Simulation summary

As3 In4 Sb1 [P$\bar{4}$3m] / PBE+D3(BJ) (remark: doubtful) / highest zone-centre vibration of the computed cell: 201.8 cm⁻¹
emplectite (CuBiS$_{2}$), (010) surface plane, 9.7 Å slab / PET-OMat-S (machine-learned potential) / surface energy: 0.33 J/m2